DFT results

Sr2Ca(BO3)2 in C2/c, wavelength: 213, thickness: 1000, diameter: 30, bias: 2, gap: HSE06, bands: semilocal by a photodiode's simulation (drift-diffusion, with HSE06's gap and AMSET on r²SCAN's bands) -> QE at 213 nm 0.00 %, efficiency-bandwidth product 0.00 GHz